crystal, symmetry, theory, pressure dependence ∂ν_i/∂P of the highest-frequency vibration [cm-1/GPa], γ_i of the highest-frequency mode, minimum mode Grüneisen parameter for frequencies at or above 50 cm-1, B [GPa]
VOF3 (vanadium oxytrifluoride), P2_1/c, r²SCAN+rVV10, -1.1, -0.02, -0.66, 21